Task: estimate the DD-PBE0 on HSE06 geometries result for P on Si's site next to Ti on Hf's site in HfSiO4 [I41/amd] (charge -1, spin 1, about Cs symmetry, nucleus: O with 1 Si at 1.61 Å, 1 Hf at 2.13 Å and 1 Ti at 2.22 Å, 2.22 Å from the atom with the most spin).
Answer: isotropic ¹⁷O hyperfine constant A_iso 3.31 MHz, anisotropic ¹⁷O hyperfine coupling constant b (A∥ = a + 2b) 0.25 MHz, ¹⁷O CQ -3.01 MHz and net unpaired spin inside the atomic Voronoi polyhedron 0.031 electrons

Q: What does PBEsol on HSE06 geometries give for F on O's site next to Sc on Hf's site in monoclinic HfO2 [P21/c] (charge +1, spin 1/2, on the O site with 3 Hf at a mean 2.08 Å, about C1 symmetry, nucleus: O with 1 Sc at 2.16 Å and 2 Hf at 2.17 to 2.23 Å, with the most spin)?
A: The isotropic ¹⁷O hyperfine constant A_iso is -16.4 MHz, the anisotropic ¹⁷O hyperfine coupling constant b (A∥ = a + 2b) is -67.1 MHz, the ¹⁷O CQ is -7.41 MHz and the net unpaired spin inside the atomic Voronoi polyhedron is 0.466 electrons.

Q: What does r2SCAN on HSE06 geometries give for an Al atom occupying a Zr lattice site complexed with a La atom occupying a Hf lattice site in HZO (HfZrO4) [Pc] (polar orthorhombic phase, Hf and Zr in alternate (001) planes, charge -1, spin 1/2, about C1 symmetry, nucleus: O with 1 O at 2.11 Å, 1 Zr at 2.12 Å and 2 Hf at 2.13 to 2.17 Å, 2.11 Å from the atom with the most spin) (remark: this charge is never the stable one; in a test radical the isotropic part was over 25% off the all-electron value)?
A: The isotropic ¹⁷O hyperfine constant A_iso is -91.2 MHz and the anisotropic ¹⁷O hyperfine coupling constant b (A∥ = a + 2b) is -73.3 MHz.

Q: What does HSE06 give for Pt on Al's site in α-Al2O3 [R-3c] (charge +2, spin 1/2, about C1 symmetry, nucleus: O with 3 Al at 1.89 to 2.18 Å and 1 Pt at 1.90 Å, 1.9 Å from the atom with the most spin)?
A: The isotropic ¹⁷O hyperfine constant A_iso is -30.5 MHz, the anisotropic ¹⁷O hyperfine coupling constant b (A∥ = a + 2b) is -57.3 MHz, the ¹⁷O CQ is 6.11 MHz, the electric field gradient asymmetry parameter is 0.35, the net unpaired spin inside the atomic Voronoi polyhedron is 0.338 electrons and the l = 0 projected spin population in the atom's PAW sphere is 0.006 electrons.